SnAu₂ in #8, spin polarization neglected | r²SCAN | crystallographic density D_x 13.11 g cm⁻³ | cohesive energy per atom 3.42 eV per atom | total density of states (TDOS) at E_F 0.319 per eV per atom
TaSrSO₇ in #2 | r²SCAN | crystallographic density D_x 5.23 g cm⁻³ | formation energy ΔE_cp relative to the most competing phases 57 meV/atom | cohesive energy per atom 5.74 eV per atom
Al₂VLa in #51 | r²SCAN | crystallographic density D_x 4.54 g cm⁻³ | formation energy ΔE_cp relative to the most competing phases 69 meV/atom | cohesive energy per atom 4.32 eV per atom | total density of states (TDOS) at E_F 0.68 per eV per atom
MnScSi in #129 | r²SCAN | crystallographic density D_x 4.24 g cm⁻³ | cohesive energy per atom 4.62 eV per atom | total density of states (TDOS) at E_F 0.693 per eV per atom [expt.: MnScSi (Fe2P type, P-62m): density 4.44 g/cm³ (X-ray density, X-ray diffraction)]
ordered In₀.₇₅Ga₀.₂₅Sb in #121 | r2SCAN+rVV10 | crystallographic density D_x 5.67 g cm⁻³ | formation energy ΔE_cp relative to the most competing phases 5 meV/atom | cohesive energy per atom 2.97 eV per atom
ZrSc₂O₅ in #2, spin polarization neglected | r²SCAN | crystallographic density D_x 4.58 g cm⁻³ | cohesive energy per atom 7.26 eV per atom
Mg₂Y₂BaC₃ in #6 | r²SCAN | crystallographic density D_x 3.61 g cm⁻³ | formation energy ΔE_cp relative to the most competing phases 137 meV/atom | cohesive energy per atom 4.76 eV per atom | total density of states (TDOS) at E_F 0.57 per eV per atom
VLu₂O₅ in #19 | r2SCAN+U | crystallographic density D_x 8.23 g cm⁻³ | formation energy ΔE_cp relative to the most competing phases 41 meV/atom
PtSbS in #198 | rev-vdW-DF2 | crystallographic density D_x 9.50 g cm⁻³ | formation energy ΔE_cp relative to the most competing phases 6 meV/atom | total density of states (TDOS) at E_F 0.46 per eV per atom
K2CuFe2(SH)S3 in Aem2 | r²SCAN | crystallographic density D_x 3.23 g cm⁻³ | formation energy ΔE_cp relative to the most competing phases 113 meV/atom | cohesive energy per atom 3.63 eV per atom
Li5Fe3Co2RuAs6 in Pmm2 | r²SCAN | crystallographic density D_x 5.24 g cm⁻³ | formation energy ΔE_cp relative to the most competing phases 76 meV/atom | cohesive energy per atom 3.66 eV per atom | total density of states (TDOS) at E_F 0.20 per eV per atom
Sc2Fe3Si in P63/mmc | GGA-PBEsol | crystallographic density D_x 5.84 g cm⁻³ | formation energy ΔE_cp relative to the most competing phases -34 meV/atom | total density of states (TDOS) at E_F 0.51 per eV per atom
GeTa₂Te₆ in #12 | r2SCAN+rVV10 | crystallographic density D_x 8.04 g cm⁻³ | formation energy ΔE_cp relative to the most competing phases 98 meV/atom | cohesive energy per atom 4.21 eV per atom | total density of states (TDOS) at E_F 0.49 per eV per atom
LaMnF6 in C2/c | r2SCAN+U | crystallographic density D_x 5.13 g cm⁻³
Al₃Zr₅C₂ in #63 | r²SCAN | crystallographic density D_x 5.39 g cm⁻³ | formation energy ΔE_cp relative to the most competing phases 42 meV/atom | cohesive energy per atom 6.14 eV per atom | total density of states (TDOS) at E_F 0.36 per eV per atom
CuAg₂SbO₄ in #13 | r2SCAN+rVV10 | crystallographic density D_x 6.60 g cm⁻³ | cohesive energy per atom 3.90 eV per atom | total density of states (TDOS) at E_F 0.051 per eV per atom
SnOHBr in #82 | r2SCAN+rVV10 | crystallographic density D_x 4.53 g cm⁻³ | formation energy ΔE_cp relative to the most competing phases 27 meV/atom | cohesive energy per atom 3.59 eV per atom
Mo₂SrO₄ in #2 | r²SCAN | crystallographic density D_x 6.30 g cm⁻³ | formation energy ΔE_cp relative to the most competing phases 53 meV/atom | cohesive energy per atom 5.81 eV per atom
BiGaHgSe in #186 | r2SCAN+rVV10 | crystallographic density D_x 7.65 g cm⁻³ | formation energy ΔE_cp relative to the most competing phases 181 meV/atom | cohesive energy per atom 2.41 eV per atom | total density of states (TDOS) at E_F 0.02 per eV per atom
Sn₅Co₄ in #2 | r²SCAN | crystallographic density D_x 6.20 g cm⁻³ | formation energy ΔE_cp relative to the most competing phases 74 meV/atom | cohesive energy per atom 3.84 eV per atom | total density of states (TDOS) at E_F 0.41 per eV per atom
Sb₄Te₂S in #166 | rev-vdW-DF2 | crystallographic density D_x 6.08 g cm⁻³ | formation energy ΔE_cp relative to the most competing phases 11 meV/atom | total density of states (TDOS) at E_F 0.02 per eV per atom
Cr8GaGe3C4 in Pmm2 | r²SCAN | crystallographic density D_x 6.67 g cm⁻³ | formation energy ΔE_cp relative to the most competing phases 1 meV/atom | cohesive energy per atom 4.61 eV per atom | total density of states (TDOS) at E_F 0.42 per eV per atom
Mg₃O₅Se in #2 | r2SCAN+rVV10 | crystallographic density D_x 3.86 g cm⁻³ | formation energy ΔE_cp relative to the most competing phases 108 meV/atom | cohesive energy per atom 4.74 eV per atom
RuSbTe₄ in #14 | r2SCAN+rVV10 | crystallographic density D_x 7.41 g cm⁻³ | formation energy ΔE_cp relative to the most competing phases 178 meV/atom | cohesive energy per atom 3.33 eV per atom | total density of states (TDOS) at E_F 0.74 per eV per atom